| compound | symmetry | system | theory | remark | result |
|---|---|---|---|---|---|
| Pt3Cu5 | Cmmm | neutral Cu-on-Pt antisite defect (CuPt) (next to 8 Cu and 4 Pt), 32-atom cell | hybrid DFT (HSE06) | - | density of states within about 0.4 eV of the Fermi level 0.333 states/eV per atom |
| C15 NbCr2 | Fd-3m | Pb substituting for Nb (PbNb), 1 in 8 | rev-vdW-DF2 | - | density of states within about 0.4 eV of the Fermi level 1.024 states/eV per atom |
| Sr2ZrAlO6 | Fm-3m | W substituting for Zr, 1 in 4 | vdW-DF3-opt1 | - | density of states within about 0.4 eV of the Fermi level 0.335 states/eV per atom |
| Zn2SeTe(110) surface | I-42d | 10.4 Å film | SOGGA | doubtful: it includes the strain energy of another functional's geometry | surface energy 0.4 J/m² |
| tellurantimony (antimony telluride) | - | Si substituting for Te (SiTe) (3-fold site), 16.7% Si | WC | - | calculated gap between filled and empty levels 0.000 eV |
| HfTiSnSe5S | Cm | - | HSE06+D3 | - | energy of mixing from HfTiSnS6 and HfTiSnSe6 in the Cm structure -3.832 meV/atom |
| Bi2Si3O9 | P63/m | V substituting for Bi, 1 in 4 | PBE0 | - | calculated widest gap near the Fermi level 2.549 eV; calculated gap between filled and empty levels 0.000 eV; net spin moment of the cell 2 μB; largest spin moment on one atom 1.912 μB |
| Al7PSb6 | I-4m2 | neutral Al vacancy (site 1 of 4), 28-atom cell, from the pure elements | MACE-MPA-0 (machine-learned potential) | - | formation energy 1.8 eV |